When a Ti atom (in C12H30N3Ti; bonded to 3 N, and to O of the surface) of the adsorbed product of the step O-H* + Ti(NEt2)4 → O-Ti(NEt2)3* + HNEt2 on OH-terminated anatase TiO2(001) (4.7 terminal OH nm⁻²) (coverage 0.78 per nm²) is calculated with r²SCAN on r²SCAN+rVV10 geometries (remark: the real surface's full reconstruction is left out; the product may have lower forms), the ground-state q_Bader(Ti) is 2.03 e, the net Bader charge of the core-ionized titanium atom, core-hole charge included is 1.77 e and the adsorbate Bader electron gain in the core-hole state (overstates charge transfer) is 0.18.

When a Ti atom (in I3Ti; bonded to 3 I, and to 3 N of the surface) of the adsorbed product of the step N-H* + TiI4 → N-TiI3* + HI on TiN(111), with a full layer of NH in the places of the next N (coverage 1.08 per nm²) is calculated with r²SCAN on r²SCAN+rVV10 geometries (remark: an idealized termination; the product may have lower forms), the ground-state q_Bader(Ti) is 1.88 e, the net Bader charge of the core-ionized titanium atom, core-hole charge included is 1.51 e and the adsorbate Bader electron gain in the core-hole state (overstates charge transfer) is 1.21.